First-principles data

When Si₃GeO₈ (C2/m) is calculated with MACE-MPA-0 (machine-learned potential), the volume per atom is 8.5 Å³/atom.
We ran GGA-PBE on an atomically thin sheet of Sc₂Te₃ (scandium sesquitelluride) and found that its calculated bandgap energy is 0.45 eV.
When Al2Ga2NP3 (R3m) is calculated with GGA-PBEsol, the calculated bandgap energy is 0.00 eV.
When ScTaB₂ (Pmn2₁) (under uniaxial strain of +1.5% in the [010] direction) is calculated with LDA, the near-Fermi-level density of states (DOS, window half-width ≈ 0.2 eV) is 0.524 states/eV per atom.